At the LAK on r2SCAN geometries level, an O atom (bonded to 2 In and 2 Zn; 3.29 Å from the defect) at an O vacancy (charge 0; the missing O was bonded to 3 In and 1 Ga; nearest metals In at 1.9 Å, In at 2.1 Å, In at 2.3 Å, Ga at 2.9 Å and Zn at 3.3 Å) in a-InGaZnO (In:Ga:Zn = 3:1:2) (remark: such values missed their lab check; a learned potential made the glass) shows a nuclear quadrupole coupling constant C_Q of ¹⁷O of 2.35 MHz. At the r2SCAN level, the S_N defect in β-Si₃N₄ (charge -3, C1 but nearly Cs symmetry, atom: the defect's S, with 2 Si and 1 N as neighbours) shows an on-site IFC along the stiffest principal axis (rest of the lattice fixed) of 19.9 eV/Å², an intermediate principal value of the onsite force-constant tensor Φ_ii (all other atoms clamped) of 16.9 eV/Å² and a smallest eigenvalue of the on-site force-constant matrix with all other atoms held fixed of 3.89 eV/Å². According to RPBE//rev-vdW-DF2, scission of surface-bound IrO(CH₂CHCH₂) into surface-bound IrO and CH₂CHCH₂ on Ir(100) (remark: DFT didn't follow the whole path) has a reaction barrier measured from the adsorbed reactant of 1.17 eV. At the PBEsol ΔSCF on r2SCAN+rVV10 geometries level, an N atom (in C6H16NSi; bonded to 2 C and Si, and to Cu of the surface) of reacted SiH3(NiPr2) (split into C6H16NSi (on Cu and O) and H (on Cu)) on bare Cu₂O (111) substrate (0.81 nm⁻² coverage) (remark: its lab check passed, but had no case like this; another termination may be more stable; the surface is metastable, as it has a lower form; includes a rearrangement of the slab; other products may be lower) shows a N 1s core ionization energy (relative to the vacuum level of the surface with no adsorbate, calibrated using one experimental peak) of 404.72 eV. According to ωB97M-V/SMD//B3LYP-D4, the first transition state in the aqueous cleavage of the Si-C bond of Si(OH)3-CH3 (a cluster model of a low-k organosilicate) by acid hydrolysis with H3O⁺ (no further explicit waters, etchant at 1 mol/L, direct path with no adduct; at this point: H transfer) has a Wiberg bond order (WBO) of the silicon–carbon bond to the leaving group of 0.49, a central Si atomic charge (IAO) of 1.94 e and an IAO-derived partial atomic charge on the C being displaced of -0.94 e. According to harmonic transition-state theory on rev-vdW-DF2, the reaction Co(Me-amd)2* → Co(Me-amd)* + Me-amd* on Si-terminated CoSi2(111) precovered with 5.4 CH3 per nm² (1.49 nm² cell, Me-amd: N,N'-dimethylacetamidinate) (remark: this method missed its lab check on clean surfaces' barriers; the barrier may be far too high, as the path may not begin at the reactant's lowest pose; the surface itself rearranges; the barrier may be far too high, as the top wasn't joined to the reactant; no saddle, as the path falls straight to the products; may be too fast, as any rise to the separated fragments isn't counted) has a log10 of the probability of reaction per impinging gas molecule at 300 °C, provided the layer does not block it of 0.0. At the rev-vdW-DF2 level, Co(CO) adsorbed on the mixed aluminum/cobalt-terminated (110) face of CoAl already covered with 6.6 Al(CH₃) species per square nanometer (0.91 nm² of surface per periodic cell) shows a total net Bader charge summed over the adsorbate atoms of -2.41 e, a change in surface work function after adsorption of 0.71 eV and an upper end of the adsorbate's harmonic vibrational spectrum of 1920 cm^-1. According to r2SCAN+rVV10, the etch step (*C)3Si• + CH3Cl(g) → (*C)3SiCl + CH3(g) (the dangling bond taking Cl from CH3Cl) on 4H-SiC(0001), with one H on each top Si atom (0.98 nm² cell) (remark: on the hexagonally stacked one of this polytype's two terraces) has an E_HOMO (slab, before reaction, vs. vacuum) of -5.37 eV, an E_LUMO − E_vac of the slab before reaction of -3.63 eV and a transition-state shift in the cell's outward dipole moment, referenced to the surface before the step of 0.29 e Å. According to CCSD(T)//ωB97X-D3(BJ), the gas-phase dissociative electron attachment e⁻ + GeCl2(OiPr) → GeCl2⁻ + OiPr (remark: not checked against measurements) has a thermochemical threshold E_th(0 K) of 0.44 eV. At the HSE06 ΔSCF on r2SCAN+rVV10 geometries level, a Hf atom (in C9H17HfN2; bonded to 2 N and 5 C, and to Ge of the surface) of reacted HfCp(NMe2)3 (split into C9H17HfN2 (on Ge) and C2H6N (on Si)) on adsorbate-free (100) surface of Si₀.₅Ge₀.₅ with p(2×2)-ordered tilted dimers (0.82 nm⁻² coverage) (remark: its lab check passed, but had no case like this; one random arrangement of the alloy; its calibration, in a metal, may not carry over; other products may be lower; less sure for a transition metal in a compound) shows a Hf 4f7/2 core ionization energy (relative to the vacuum level of the surface with no adsorbate, calibrated using one experimental peak) of 20.36 eV. At the r2SCAN level, an O atom (bonded to 2 In and 1 Ga; to 3 In and 1 Ga without the defect; 3.94 Å from the defect) at interstitial H (charge -1; as a hydroxyl; nearest metals Ga at 2.5 Å, In at 2.7 Å, In at 2.8 Å, In at 3.0 Å and In at 3.1 Å) in amorphous In-Ga oxide (In:Ga = 2:1) (remark: such values missed their lab check; a learned potential made the glass; it may ionize in a larger cell; metals trap two of the electrons, and in HSE06 such forms are almost never as stable as charge +1; includes a lasting rearrangement of the glass) shows a nuclear quadrupole coupling constant C_Q of ¹⁷O of 5.05 MHz and an EFG asymmetry parameter η of 0.24. According to optB88-vdW//rev-vdW-DF2, SiCl₂ adsorbed on the Rh(100) surface (remark: the same calculation in rev-vdW-DF2 missed its lab check; some starts fell apart, so it may be short-lived) has an adsorption energy E_ads (negative = bound) of -3.52 eV and a ΔE_f (vs. HCl(g), SiH₄(g), H₂(g)) of -3.77 eV. At the r2SCAN+rVV10 level, the reaction Br(g) → Br(surface) on Br-adsorbed Mo(211) (θ = 6.2 Br/nm², initially adsorbate-free surface) (simulation cell with a 0.97 nm² cross-section parallel to the surface) (remark: this method missed its lab check; r2SCAN+rVV10's magnetism here may be an artefact) shows a mean ΔE_rxn from zero up to this coverage of -4.24 eV. At the HSE06 (relaxed in HSE06) level, hydrogen interstitial defect in a-In-Si-O, In/Si = 14/1 (mean value over the sites) (remark: a learned potential made the glass; not checked against measurements; leaves out levels buried in the valence band, so may be too shallow; some of its traps are shallow in r2SCAN, and may ionise in a larger cell) shows an occupied single-particle defect level vs. conduction band minimum, q = -1, hydroxyl adjacent to two trapped electrons of -0.73 eV. According to r2SCAN-D4/SMD//B3LYP-D4, Si-O bond breaking by aqueous HF/HCl etchant in the Si(CH₃)₂(OH)-OSiH₃ cluster model of low-k carbon-doped oxide (associative mechanism, 3 additional explicit waters, preformed etchant complex at 1 mol/L) (remark: this method missed its lab check) has a ΔG_RC relative to isolated reactants (T = 25 °C) of 15.1 kJ/mol, a G_rel of the Si–F bond-forming, H-transfer transition state TS1 (25 °C, zero at separated reactants) of 65.8 kJ/mol, a Gibbs free energy of the first intermediate (adduct) relative to the separated reactants at 25 °C of 60.7 kJ/mol, a Gibbs free energy of the second transition state (H transfer) relative to the separated reactants at 25 °C of 65.2 kJ/mol, a Gibbs energy ΔG of the 2nd intermediate (addition complex) relative to the infinitely separated reactants at 25 °C of 62.1 kJ/mol and a relative Gibbs energy of the post-reaction complex (25 °C, separated reactants as zero) of -0.5 kJ/mol. At the r2SCAN level, a near-interfacial C DB (three back bonds to Si) with added H in model 4 of a stack of SiO₂ on {0001}-oriented 4H-SiC (at a depth of 0.9 Å in 4H-SiC, measured from interface 2 between its C face (0001̄) and SiO₂) (remark: one site in one model; a lower structure may be missing; the same calculation in HSE06 missed its lab check) shows a hydrogen binding energy (> 0 if bound) relative to the interstitial 7.2 Å within 4H-SiC, E_F at the VBM of 4H-SiC of 3.06 eV, an energy to release H into an interstitial site 7.2 Å into 4H-SiC, Fermi level mid-gap in 4H-SiC of 4.36 eV and a binding energy (positive if bound) relative to interstitial H 7.2 Å into the 4H-SiC, Fermi level at the CBM of 4H-SiC of 1.89 eV. According to HISS, a Ge vacancy near the SiO₂/relaxed Si₀.₂₅Ge₀.₇₅(001) interface (Si₀.₂₅Ge₀.₇₅ side of interface 2, d = 3.3 Å, NN = 3 Ge + 1 Si) (remark: one site in one model; a metastable level in HSE06; the defect moves or rebonds away from this site; its rebonding leaves an atom further out short of a bond; not converged with the cell's size; the same calculation in HSE06 missed its lab check) has an ε(-3/-4) − E_VBM, Si₀.₂₅Ge₀.₇₅ of 0.81 eV. At the LAK on r2SCAN geometries level, a Ga atom (bonded to 4 O; 3.09 Å from the defect) at an O vacancy with one H 3.7 Å away (charge -1; as H on metal; the missing O was bonded to 1 Ga and 3 Zn; the metals nearest to the vacant site are Ga at 1.3 Å, Ga at 1.7 Å, Zn at 2.3 Å, Zn at 3.3 Å and Zn at 3.4 Å) in amorphous In-Ga-Zn oxide (In:Ga:Zn = 1:3:6) (remark: such values missed their lab check; a learned potential made the glass; metals trap two of the electrons, and in HSE06 such forms are almost never as stable as charge +1) shows a ⁷¹Ga C_Q of -19.4 MHz. According to r2SCAN+rVV10, an unsupported 8-cation-layer HfO₂ (001) slab cleaved from the tetragonal P42/nmc phase (2 oxygen per 25 Å² of each face exchanged for 2 fluorine apiece, indices for lattice parameters 3.6, 3.6 and 5.2 Å) (remark: not checked against measurements; it may have no barrier to the lower form; only metastable) has an effective coordination number in cation layer 1 from the surface, averaged over both faces of 6.5. At the r2SCAN level, a F_O-Sc_Hf pair in ZrHfO₄ in No. 7 (chemically ordered alloy, most stable configuration at every charge state) (remark: not checked against measurements) shows a relaxation volume in charge state 0 of 0.4 Å^3, a slope of the defect formation energy versus biaxial strain in the (001) plane (tensile positive) for charge state 0 of 8 meV/% and a dE_f/dε (uniaxial stress ∥ [100], tensile ε > 0, q = 0) of 3 meV/%. At the PBE0-D3(BJ)/SMD//B3LYP-D4 level, the Si–N scission of a water-solvated silicon nitride cluster (Si(OH)₃-NHSiH₃) by H₃PO₄ in combination with the H₃O⁺ cation (associative mechanism, 3 additional explicit waters, preformed etchant complex at 1 mol/L) (remark: this method missed its lab check) shows a ΔG_RC relative to isolated reactants (T = 25 °C) of 6.9 kJ/mol, a Gibbs free energy of the first transition state (Si-O bond formation) relative to the separated reactants at 25 °C of 36.7 kJ/mol, a Gibbs free energy change for forming the intermediate adduct from the separated reactants at 25 °C of 1.3 kJ/mol, a ΔG(isolated reactants → transition state 2) for cleavage of the Si–N bond at 25 °C of 19.1 kJ/mol and a relative Gibbs energy of the post-reaction complex (25 °C, separated reactants as zero) of -49.3 kJ/mol. According to r2SCAN on HSE06 geometries, an Al_Si-Si_Hf pair in zircon-type HfSiO₄ (charge -2, spin 1/2, about C1 symmetry, nucleus: O with 1 Si at 1.60 Å and 1 Hf at 2.14 Å, 2.42 Å from the atom with the most spin) (remark: in a test radical the isotropic part was over 25% off the all-electron value) has a ¹⁷O isotropic hyperfine coupling constant of -96.5 MHz and an axial component of the ¹⁷O hyperfine tensor, (A∥ − A_iso)/2 of -7.45 MHz. At the LAK on r2SCAN geometries level, an O atom (bonded to 1 In, 1 Ga and 2 Zn; 3.67 Å from the defect) at interstitial H (charge -1; as a hydroxyl; nearest metals Ga at 2.4 Å, Ga at 2.6 Å, Ga at 2.6 Å, Zn at 2.7 Å and Zn at 2.8 Å) in a-InGaZnO (In:Ga:Zn = 1:1:4) (remark: such values missed their lab check; a learned potential made the glass; it may ionize in a larger cell; metals trap two of the electrons, and in HSE06 such forms are almost never as stable as charge +1; includes a lasting rearrangement of the glass) shows a nuclear quadrupole coupling constant C_Q of ¹⁷O of 1.70 MHz. According to r2SCAN+rVV10, a surface Si atom (bonded to N and 2 Si, and to O of the adsorbate; 1.6 Å below the adsorbate-free surface's top heavy atom) beside reacted HCOOH (inserted into a surface Si-Si bond) on Si(100)-(2×1) with every dimer capped by one NH₂ and one H, the NH₂ groups aligned on one side of the row (0.85 nm⁻² coverage) (remark: other products may be lower) has a Si–N bond length of 1.71 angstrom, a shortest Si-Si bond distance of 2.33 angstrom, an upper end of the Si–Si bond-length range of 2.37 angstrom and an interatomic distance of the Si-O bond (substrate to adsorbate) of 1.67 angstrom.